Simulation summary

compound  symmetry  theory  calculated bandgap [eV]
Sc3Ag2Cu  P-3m1  DFT (PBEsol)  0.00